Simulation summary

Compound; System; Method; Remark; Result
the reaction Al(CH3)3F* → Al(CH3)2F* + CH3* on Mo(321); -; RPBE//rev-vdW-DF2; "this method puts whole depositions too far uphill; a bond is so stretched that an adsorbate may be little more than its pieces"; energy of reaction with all species adsorbed separately -1.25 eV
gaseous SiPhF3; name: trifluoro(phenyl)silane; ωB97M-V//ωB97X-D3(BJ); -; E(cation, optimized) − E(cation, neutral geometry) -0.23 eV
the aqueous cleavage of the Ge-Si bond of Ge(SiH3)(OH)2-SiH3 (a cluster model of SiGe) by HF with acetic acid; 3 further explicit waters, etchant at 1 mol/L, its parts already together, an alternative to the lowest path found, associative path; LC-ωPBE-D3(BJ)/SMD//B3LYP-D4; "this method missed its lab check; rough, as a constrained structure stands in for a saddle; ωB97M-V's barriers for Ge and SiGe are far above those from measured etch rates"; Gibbs free energy barrier at 25 °C (largest rise from the reactants or any preceding minimum) 158.5 kJ/mol
outward diffusion of H at the Ir(111) surface; 1.7 H atoms/nm², from its most stable site 2.15 to 4.3 Å deep to that up to 2.15 Å deep, no tunneling; RPBE + harmonic transition-state theory on rescaled rev-vdW-DF2 geometries and vibrations; -; "log₁₀ rate constant (s⁻¹) at 200 °C 7.1; log₁₀ rate constant (s⁻¹) at 300 °C 8.1; log₁₀ rate constant (s⁻¹) at 400 °C 8.8"